Computed values

Pd6Ca2SiP (Pmmn, #59) was studied in r²SCAN, where its ε2^inter(3 eV) equals 11 and its ε2^inter(5 eV) equals 4.9. Within r²SCAN, In6MgLa5 (Immm, #71) is found to have an ε2^inter(3 eV) of 13 and an ε2^inter(5 eV) of 5.7. Cs2Hg5 (C2/m) was studied in r²SCAN, where its ε2^inter(3 eV) equals 6.8 and its ε2^inter(5 eV) equals 3.2. In2Rh6N (Fm-3m, #225) was studied in r²SCAN, where its ε2^inter(0.5 eV) equals 35, its ε2^inter(0.75 eV) equals 38, its ε2^inter(1 eV) equals 40, its ε2^inter(1.25 eV) equals 55, its ε2^inter(1.5 eV) equals 48 and its ε2^inter(2 eV) equals 21. Within r²SCAN+rVV10, BiBa2Se4 (Pbam, #55) is found to have an ε2^inter(3 eV) of 5.9 and an ε2^inter(5 eV) of 5.5. Zr2GeSiSe2 (P-4m2, #115) was studied in r²SCAN, where its ε2^inter(3 eV) equals 14 and its ε2^inter(5 eV) equals 14. SnAu5Si (P4/mmm, #123) was studied in r²SCAN, where its ε2^inter(0.5 eV) equals 85, its ε2^inter(0.75 eV) equals 41, its ε2^inter(1 eV) equals 31, its ε2^inter(1.25 eV) equals 30, its ε2^inter(1.5 eV) equals 27 and its ε2^inter(2 eV) equals 21. Mn2Rh (Cmcm) was studied in r²SCAN, where its ε2^inter(0.5 eV) equals 26, its ε2^inter(0.75 eV) equals 29, its ε2^inter(1 eV) equals 30, its ε2^inter(1.25 eV) equals 30, its ε2^inter(1.5 eV) equals 37 and its ε2^inter(2 eV) equals 36. Within r²SCAN, SnRuY2 (P4/mmm, #123) is found to have an ε2^inter(3 eV) of 16 and an ε2^inter(5 eV) of 7.8. CuHfY (I4/mmm, #139) was studied in r²SCAN, where its ε2^inter(3 eV) equals 10 and its ε2^inter(5 eV) equals 5.9. Within r²SCAN, CaRh4B4 (P42/n) is found to have an ε2^inter(0.5 eV) of 15, an ε2^inter(0.75 eV) of 12, an ε2^inter(1 eV) of 21, an ε2^inter(1.25 eV) of 21, an ε2^inter(1.5 eV) of 20 and an ε2^inter(2 eV) of 20. Sc2ZrAl6 (P6/mmm) was studied in r²SCAN, where its ε2^inter(0.5 eV) equals 32, its ε2^inter(0.75 eV) equals 33, its ε2^inter(1 eV) equals 28, its ε2^inter(1.25 eV) equals 25, its ε2^inter(1.5 eV) equals 22 and its ε2^inter(2 eV) equals 17. Zr5GeSb3 (P63/mcm, #193) was studied in r²SCAN, where its ε2^inter(3 eV) equals 14 and its ε2^inter(5 eV) equals 12. Within r²SCAN, Pd4IrY5 (P4/mmm, #123) is found to have an ε2^inter(0.5 eV) of 30, an ε2^inter(0.75 eV) of 10, an ε2^inter(1 eV) of 9.4, an ε2^inter(1.25 eV) of 14, an ε2^inter(1.5 eV) of 13 and an ε2^inter(2 eV) of 8.5. Sn4Au2Ba (P42/mnm, #136) was studied in r²SCAN, where its ε2^inter(3 eV) equals 13 and its ε2^inter(5 eV) equals 4.8. Within r²SCAN+rVV10, BiCuBa (P-6m2, #187) is found to have an ε2^inter(3 eV) of 11 and an ε2^inter(5 eV) of 7.0.